First-principles data

r2SCAN+rVV10 gives the reaction AcOH → OAc* + H* (by O-H scission; AcOH = acetic acid) on amorphous TiO2 with 4.1 OH per nm² (1.46 nm² cell) (remark: one patch of a glass that a learned potential made) a dTS(H–O) of the bond formed in the reaction of 1.10 Å, a dTS(O–Ti) of the bond formed in the reaction of 3.09 Å, a dTS(O–H) of the bond cleaved in the reaction of 1.35 Å and a lower bound on the saddle-point imaginary frequency of 96 cm-1. r2SCAN+rVV10 gives the reaction BuPO3H2 → O2P(OH)Bu* + H* (by O-H scission; BuPO3H2 = butylphosphonic acid) on Cu₂O(100) surface bearing 5.6 bridging OH groups per nm², representing the native oxide of copper (1.43 nm² of surface per supercell) a dTS(H–O) of the bond formed in the reaction of 1.29 Å, a dTS(O–Cu) of the bond formed in the reaction of 2.25 Å, a dTS(O–H) of the bond cleaved in the reaction of 1.11 Å and a lower bound on the saddle-point imaginary frequency of 136 cm-1. r2SCAN+rVV10 predicts that the reaction O-HfI3* + H2O + H2O → O-HfI2(OH)* + HI + H2O (co-reactant's ligand exchange; following O-H* + HfI4 → O-HfI3* + HI; the grafted Hf is bonded to one O and one OH of the surface) on α-cristobalite SiO₂(101) terminated by 4.9 non-geminal single silanol groups per nm² (slab model with a 1.63 nm² lateral cell) (remark: the saddle covers only part of the step; the saddle may be that of another motion) has a transition-state interatomic distance of the H–O bond made in the reaction of 1.28 Å, a transition-state interatomic distance of the H–I bond made in the reaction of 2.33 Å, a transition-state interatomic distance of the Hf–O bond made in the reaction of 2.08 Å, a R(O-H) in the transition-state geometry, shorter of the two bonds broken of 1.01 Å, a TS bond length of the longer of the two O–H bonds that are cleaved of 1.14 Å and a d(Hf–I) at the TS (bond cleaved) of 4.29 Å. r2SCAN+rVV10 predicts that the reaction O-H* + Ir(acac)3 → O-Ir(acac)2* + Hacac (first ligand exchange) on hydroxylated α-Al2O3(0001), with 15.3 bridging OH per nm² (1.37 nm² cell) (remark: crowded by its periodic images) has a transition-state interatomic distance of the H–O bond made in the reaction of 1.00 Å, a transition-state interatomic distance of the Ir–O bond made in the reaction of 2.11 Å, a d(O–H) at the TS (bond cleaved) of 1.98 Å, a R(Ir-O) in the transition-state geometry, shorter of the two bonds broken of 2.00 Å, a TS bond length of the longer of the two Ir–O bonds that are cleaved of 4.09 Å and a minimum possible magnitude of the imaginary frequency at the saddle point of 44 cm-1. r2SCAN+rVV10 gives the reaction C4H9O2* + H* → C4H10O2 at a full inhibitor layer of butanal (bound by butanal + H* → C4H9O*; 3.0 per nm²) on hydroxylated ZrO₂(1̄11) in the monoclinic phase, with 4.5 bridging OH/nm² (1.33 nm² of surface per supercell) (remark: the reference surface relaxed to a lower form) a dTS(H–O) of the bond formed in the reaction of 1.18 Å, a dTS(O–H) of the bond cleaved in the reaction of 1.36 Å, an O-Zr interatomic distance at the TS geometry (shorter of two bonds broken in the reaction) of 2.43 Å, an oxygen–zirconium distance in the transition state for the longer of the two such bonds broken in the reaction of 2.46 Å, a lower bound on the saddle-point imaginary frequency of 1019 cm-1 and a zero-point energy change from the reactant state to the transition state of -0.09 eV. r2SCAN+rVV10 predicts that the reaction BuSH → SBu* + H* (by S-H scission; BuSH = butanethiol) on amorphous HfO₂ surface bearing 6.7 OH groups per nm² (1.19 nm² of surface per supercell) (remark: one patch of a glass that a learned potential made) has a dTS(H–O) of the bond formed in the reaction of 1.22 Å, a dTS(S–Hf) of the bond formed in the reaction of 2.72 Å, a dTS(S–H) of the bond cleaved in the reaction of 1.64 Å and a lower bound on the saddle-point imaginary frequency of 408 cm-1. r2SCAN+rVV10 predicts that the reaction C3H9OSi* + H* → C3H10OSi at a full inhibitor layer of (dimethylamino)trimethylsilane (bound by SiMe3(NMe2) + H* → SiC3H9* + C2H7N; 3.9 per nm²) on amorphous Ta₂O₅ surface bearing 4.7 OH groups per nm² (1.27 nm² of surface per supercell) (remark: one patch of a glass that a learned potential made; the slab has a lower form) has a dTS(H–O) of the bond formed in the reaction of 1.17 Å, a dTS(O–H) of the bond cleaved in the reaction of 1.33 Å, an O-Ta interatomic distance at the TS geometry (shorter of two bonds broken in the reaction) of 2.30 Å, an oxygen–tantalum distance in the transition state for the longer of the two such bonds broken in the reaction of 2.38 Å, a lower bound on the saddle-point imaginary frequency of 1179 cm-1 and a zero-point energy change from the reactant state to the transition state of -0.12 eV. r2SCAN+rVV10 gives the reaction C5HF6O2* + H* → Hhfac at a full inhibitor layer of hexafluoroacetylacetone (enol) (bound by Hhfac + NH2* → C5HO2F6* + NH3; 1.7 per nm²) on amorphous Si₃N₄ surface with 4.3 NH₂ nm⁻² and 4.3 NH nm⁻² (1.16 nm² of surface per supercell) (remark: one patch of a glass that a learned potential made; the slab has a lower form) a dTS(H–O) of the bond formed in the reaction of 0.99 Å, a dTS(N–Si) of the bond formed in the reaction of 1.88 Å, a dTS(N–H) of the bond cleaved in the reaction of 2.04 Å, a dTS(O–Si) of the bond cleaved in the reaction of 3.31 Å, a lower bound on the saddle-point imaginary frequency of 131 cm-1 and a zero-point energy change from the reactant state to the transition state of -0.06 eV.